DFT results

When trigonal InAlSb2 in P3m1, No. 156 (biaxially strained by -1% in the (0001) plane) is calculated with DFT (PBEsol), the unit cell dimension a is 4.425 Å and the unit-cell parameter c is 7.394 Å.
When N substituting for O in Ba2ZrTiO6 in Fm-3m (8.33% N) is calculated with DFT (PBE), the unit cell dimension a is 8.294 Å, the average bond length at the dopant site (2 nearest neighbors) is 2.108 Å and the relative variation of the volume per atom is 1.220 %.
We ran PBE+D3(BJ) on monoclinic WMoTe4 in Cm, No. 8 and found that its unit cell dimension a is 13.86 Å, its b lattice parameter is 3.508 Å, its unit-cell parameter c is 6.077 Å, its crystal density is 8.977 g/cc, its average nearest-neighbour interatomic distance is 2.718 Å and its conventional unit cell angle β is 98.42 degrees.
When an Ag-on-Na substitution (Ag_{Na}) in cubic NaLiPt4 in F-43m, No. 216 (on 1 of 4 sublattice sites) is calculated with DFT (PBE), the unit cell dimension a is 7.498 Å, the average bond length at the dopant site (16 nearest neighbors) is 3.108 Å and the relative variation of the volume per atom is -0.483 %.